Simulation summary

According to HSE06 ΔSCF on r2SCAN+rVV10 geometries, a surface As atom (bonded to H and 3 Ga; 0.4 Å below the adsorbate-free surface's top heavy atom) beside the adsorbed product of the step H2O → OH* + H* (H2O dissociates at a bond to H) on bare GaAs(110) surface (adsorption density 0.74 nm⁻²) (remark: its lab check passed, but had no case like this; the product may have lower forms) has an As 3d5/2 binding energy shift relative to the substrate peak of 0.59 eV.

At the HSE06 ΔSCF on r2SCAN+rVV10 geometries level, an As atom (bonded to 3 H, and to Hf of the surface) of intact adsorbed AsH3 on fluorinated (-111) surface of monoclinic HfO2 with 18.3 F atoms per nm² (adsorption density 0.76 nm⁻²) (remark: not checked against measurements; the surface is metastable, as it has a lower form; a bond of the surface opens) shows an As 3d5/2 XPS peak shift in binding energy, referenced to As with 3 bonded H neighbours in AsH3 vapour of 0.31 eV.

According to PBEsol ΔSCF on r2SCAN+rVV10 geometries, a surface As atom (bonded to Ga and In, and to O of the adsorbate; 1.1 Å above the adsorbate-free surface's top heavy atom) beside intact adsorbed O2 on bare In0.5Ga0.5As(110) surface (adsorption density 0.69 nm⁻²) (remark: its lab check passed, but had no case like this; the alloy is an ordered stand-in; a bond of the surface opens) has an As 3d5/2 binding energy shift relative to the substrate peak of 0.72 eV.